a Rb2MoO4(011) slab (Pnma) was studied in r2SCAN+rVV10, where its γ_surf equals 0.40 J/m².
The (010) surface of In4AsP3 (Amm2) was studied in r2SCAN+rVV10, where its γ_surf equals 0.80 J/m².
a ZrNi2Al5(114) slab (I4/mmm) (NM calculation) was studied in r2SCAN meta-GGA, where its γ_surf equals 1.76 J/m².
The (0001) surface of Na8Tl7Ni8SbF48 (P3) was studied in r2SCAN meta-GGA (remark: perhaps lowered by a distortion), where its γ_surf equals 0.30 J/m².